At the HSE06 with spin-orbit coupling, spins along c level, AgFeHg2Te4 [I-42m] (spins: c) shows a bandgap calculated using HSE06 with SOC of 0.59 eV.